Computed values

With ωB97M-V//r2SCAN+rVV10, we obtain for the reaction Ru(dmbd)(CO)3 → Ru(dmbd)(CO)2* + CO (Ru(dmbd)(CO)3 = tricarbonyl(2,3-dimethylbutadiene)ruthenium) on amorphous HfO2 with 6.7 F per nm² (1.19 nm² cell) (remark: r2SCAN+rVV10 missed its lab check on barriers; one patch of a glass that a learned potential made; the slab has a lower form) a ΔE‡ (from the adsorbed state) of 1.22 eV and a transition-state level, with the zero of energy at the separated reactants of 0.04 eV.